Computed values

compound; symmetry; system; method; remark; result
W3Mo2N5; P-6m2; -0.8% uniaxial strain along [11-20]; PBEsol; -; "electronic density of states near the Fermi level (within about 0.2 eV) 0.544 states/eV per atom; strain energy 1.079 meV per atom; longitudinal stress in uniaxial tension (+) or compression (−) -4.586 GPa"
hafnium zirconium nitride HfZr3N4; C2/m, no. 12; -; LDA; -; electronic density of states near the Fermi level (within about 0.2 eV) 0.313 states/eV per atom
Ti2CdPb intermetallic; Pmmm, no. 47; -; PBEsol; -; "electronic density of states near the Fermi level (within about 0.2 eV) 0.822 states/eV per atom; ⟨vF⟩ 3.126 10⁵ m/s"
AgAu2In intermetallic; F-43m, no. 216; at the lattice parameters of AgCu2In; PBEsol; -; "electronic density of states near the Fermi level (within about 0.2 eV) 0.230 states/eV per atom; ⟨vF⟩ 14.66 10⁵ m/s"
titanium chromium nitride Ti3Cr2N5; C2/m, no. 12; -; rVV10; -; "electronic density of states near the Fermi level (within about 0.2 eV) 0.390 states/eV per atom; spin polarization near the Fermi level -17.49 %; maximum spin magnetic moment on a single atom 2.114 μ_B"
FeNiSi4; P4/mmm; -; LDA; -; electronic density of states near the Fermi level (within about 0.2 eV) 0.436 states/eV per atom
In2Sb2SeTe5; Cm; -; LDA; doubtful; electronic density of states near the Fermi level (within about 0.2 eV) 0.210 states/eV per atom
GeSi; P6_3/mmc, no. 194; -; PBE; -; electronic density of states near the Fermi level (within about 0.2 eV) 0.362 states/eV per atom
NaZn2 intermetallic; P6/mmm, no. 191; -; PBE+D3(BJ); -; "electronic density of states near the Fermi level (within about 0.2 eV) 0.307 states/eV per atom; ⟨vF⟩ 10.09 10⁵ m/s"
Os2CdZn4Ga; R-3m; at 16 GPa; PBE; -; electronic density of states near the Fermi level (within about 0.2 eV) 0.356 states/eV per atom
hafnium(IV) selenide (HfSe2); Fm-3m, no. 225; -; optB88-vdW; doubtful; "electronic density of states near the Fermi level (within about 0.2 eV) 0.271 states/eV per atom; ⟨vF⟩ 4.954 10⁵ m/s"
tin rhenium sulfide SnReS4; P3m1, no. 156; at 1 GPa; LAK; -; "electronic density of states near the Fermi level (within about 0.2 eV) 0.396 states/eV per atom; spin polarization near the Fermi level 16.85 %; maximum spin magnetic moment on a single atom 1.147 μ_B"